r²SCAN+rVV10//rev-vdW-DF2 run on Rh(cyclo[CCHCHCHCH])(C2H4)2 surface species on (100)-oriented rhodium (remark: the same calculation in rev-vdW-DF2 missed its lab check; an adsorbate's ring lies on the surface, and has nearly left its metal) finished: formation energy (against Rh(s), CH4(g) and H2(g)) = 7.47 eV
optB88-vdW//rev-vdW-DF2 run on CH2OH adsorbed on Ru(0001) precovered with 1.9 (Cp) per nm², 1.59 nm² cell (remark: the same calculation in rev-vdW-DF2 missed its lab check on clean surfaces) finished: formation energy (against CH4(g), H2O(g) and H2(g)) = 0.97 eV
RPBE//rev-vdW-DF2 run on CHOH on the (211) surface of iridium precovered with 1.8 CH2CHCH2 species per nm², 1.09 nm² surface supercell (remark: the same calculation in rev-vdW-DF2 missed its lab check on clean surfaces) finished: formation energy (against CH4(g), H2O(g) and H2(g)) = 1.19 eV, change in adsorption energy from the clean surface (positive if weaker) = 0.09 eV